Computed values

formula & space group & theory & remark & energy relative to the composition-weighted average of Ag₆Cu and Au₆Cu in their Immm forms [meV atom⁻¹] \\
\hline
Ag₃Au₃Cu & Imm2, No. 44 & PBEsol & doubtful: the cell and its end members may not have kept one structure & -37.22 \\